PBEsol run on Mn3Si (space group Pm-3n) finished: lowest optical phonon frequency at Γ (imaginary shown as negative) = 171.8 cm^-1
HSE06 run on Sc4ZrO4 (space group I4/m), with the lattice vectors of Sc4ZrN4 finished: calculated VBM–CBM gap = 0.0 eV
HSE06 run on CdZrNi2 (space group P4/mmm) finished: average volume per atom = 16 Å³ per atom
PBEsol run on Na2TlBiIBr5 (space group P1) finished: directional harmonic mean hole mass ⟨1/m_h*⟩⁻¹ = 0.849 m_e, Hill shear modulus = 4.85 GPa, VRH-averaged elastic modulus E = 13.18 GPa, highest Γ-point phonon frequency of the simulation cell = 157.2 cm^-1, ΔH_mix relative to Na2TlBiI6 (R3) and Na2TlBiBr6 (R3) = 5.000 meV per atom, ν (Hill average) = 0.359
HSE03 run on 3R-Ta2CS2 finished: density of electronic states g(E) within roughly 0.2 eV on either side of the Fermi level = 0.250 states/eV per atom
PBEsol run on Cr2Ni (space group Fmmm), with the lattice vectors of Nb2Ni (remark: without LO-TO splitting) finished: highest phonon wavenumber at q = 0 (without LO–TO splitting) = 136 cm^-1
HSE06 run on Ca2ZnO2I2 (space group C2/m) finished: calculated smallest valence-to-conduction band gap at the same k-point = 4.314 eV
PET-OMAD-S (machine-learned potential) run on Na8SeO3 (space group Pm-3m) finished: average volume per atom = 17 Å³ per atom
LDA run on Zn2Ge2P2SbAs (space group P1), (001) plane strained biaxially by +1.6% finished: ΔE vs. the undeformed cell = 3.897 meV per atom, mean in-plane stress (negative in compression) = 1.742 GPa
r²SCAN run on CuNiZn2 (space group P4/mmm) finished: lowest optical phonon frequency at Γ (imaginary shown as negative) = 136.1 cm^-1
OFR2 run on HfTaMg2 (space group P4/mmm) finished: average volume per atom = 20 Å³ per atom
HSE06 run on Pd2NiIn4 (space group R-3m) finished: lowest optical phonon frequency at Γ (imaginary shown as negative) = 72.80 cm^-1
N12 run on In3Al4SbAs6 (space group Cm) finished: electron band mass = 0.06 m_e
PBEsol run on lonsdaleite (C) finished: K_0 = 451 GPa [measured: C (diamond, Fd-3m): bulk modulus = 443 GPa]
r2SCAN+rVV10 run on Ni2CuAl2 (space group P3m1) finished: E_form = -0.3 eV per atom
vdW-DF3-opt1 run on SiAsS (space group P-1), ε_[100] = +2.4%, uniaxial finished: lowest optical phonon frequency at Γ (imaginary shown as negative) = 105.0 cm^-1